DFT results

compound; symmetry; case; theory; ΔE_sub [eV]
IrPtNi₂Al₄; Cm; Pd_Ni (next to 8 Al, 4 Ir, 1 Ni and 1 Pt), substituted fraction x = 1/8; HSE06 hybrid DFT; -0.5